Computed values

## MgCl6 [P-1]
r²SCAN+rVV10 results
shear modulus G: 7 GPa
elastic modulus (E): 18 GPa

## UCo5 intermetallic [R-3m], non-spin-polarized
r²SCAN results
shear modulus G: 34.7 GPa
elastic modulus (E): 99.1 GPa

## Zr3Ag4Zn2 intermetallic [Cccm]
r²SCAN results
shear modulus G: 53 GPa
elastic modulus (E): 137 GPa

## CsUF6 [R-3]
r²SCAN+rVV10 results
shear modulus G: 9 GPa
elastic modulus (E): 22 GPa